Calculated properties

When rutile-structured TiO2 with Ti-site co-substitution of 1 Zn and 2 Sb per 8-f.u. supercell (lowest arrangement found, stress-free, space group Imm2, the ideal rutile cell's axes a ≤ b) is calculated with DFT (LDA) (remark: the same calculation in r2SCAN+rVV10 missed its lab check; the cell is polar, so this may be a frozen ferroelectric's response; undoped rutile TiO2 comes out much too soft), the wavenumber of the soft transverse optical phonon polarised along a is 55 cm-1, the frequency of the b-polarised soft phonon is 55 cm-1, the wavenumber of the soft transverse optical phonon polarised along c is 238 cm-1, the Δε_soft/ε_ion along a is 0.56, the soft-mode fraction of the ionic dielectric constant along b is 0.56 and the soft-mode fraction of the ionic dielectric constant along c is 0.17.
When an In atom (bonded to 5 O and 1 H; to 5 O without the defect; 1.99 Å from the defect) at an O vacancy holding one H (charge +1; as H on metal; the missing O was bonded to 2 In and 1 Ga; nearest metals Ga at 1.8 Å, In at 2.0 Å, In at 2.4 Å, Zn at 3.2 Å and Zn at 3.3 Å) in amorphous InGaZnO4 (cooled at 3 K/ps) is calculated with LAK on r2SCAN geometries (remark: such values missed their lab check, which had only other elements; a learned potential made the glass), the QCC C_Q for In-115 is 262 MHz.
When the reaction Hf(NMe2)4 → Hf(NMe2)3* + NMe2* (dissociative adsorption) on m-ZrO2(-111) (clean) (1.33 nm² cell) is calculated with ωB97M-V//r2SCAN+rVV10 (remark: not checked against measurements), the adsorption energy before reaction (negative if bound) is -4.11 eV, the overall reaction energy, from the separated reactants to the product is -3.49 eV and the reaction energy relative to the separated reactants, product at the best site found is -4.33 eV.
We ran ωB97M-V//ωB97X-D3(BJ) on the dipolar dissociation (DD) channel e⁻ + ReF4 → F⁻ + [ReF3]⁺ + e⁻ (gas phase) (remark: not checked against measurements) and found that its thermodynamic threshold energy at 0 K is 10.25 eV.
When the reaction CH2NC* → CH2* + CN* on Si-terminated IrSi(011) (axes b < a < c) is calculated with harmonic transition-state theory on optB88-vdW//rev-vdW-DF2 (remark: the same calculation in rev-vdW-DF2 missed its lab check on barriers), the log10 of the rate constant of the forward reaction in s⁻¹ at 200 °C is -0.6, the log10 of the rate constant of the forward reaction in s⁻¹ at 300 °C is 2.1, the log10 of the rate constant of the forward reaction in s⁻¹ at 400 °C is 4.0 and the log10 of the reverse rate constant in s⁻¹ at 300 °C, per site at unit coverages is 3.9.
When a parallel-aligned van der Waals bilayer of HfS2 atop GaS undergoing the AbbA BcA to AbbA CaB sliding transition (sites lettered from the bottom, anions in capitals, strained to a common lattice) is calculated with DFT (LDA) (remark: not checked against measurements), the peak interlayer shear stress (out of AbbA BcA stacking) is 421 MPa.
We ran RPBE//rev-vdW-DF2 on the elementary step SiF2CH3* → CH3* + SiF2* over the Si termination of hexagonal MoSi2(10-11) and found that its intrinsic activation energy of the surface step, from the adsorbed reactant is 0.79 eV.
We ran hybrid DFT (HSE06) on intermetallic Al6Re (space group Cmcm) (remark: not checked against measurements) and found that its areal ballistic conductance for transport normal to the (001) plane is 0.315 ×10¹⁵ S/m², its areal ballistic conductance for transport normal to the (100) plane is 0.175 ×10¹⁵ S/m², its areal ballistic conductance for transport normal to the (010) plane is 0.273 ×10¹⁵ S/m², its areal ballistic conductance for transport normal to the (110) plane is 0.227 ×10¹⁵ S/m², its areal ballistic conductance for transport normal to the (101) plane is 0.236 ×10¹⁵ S/m² and its areal ballistic conductance for transport normal to the (011) plane is 0.274 ×10¹⁵ S/m².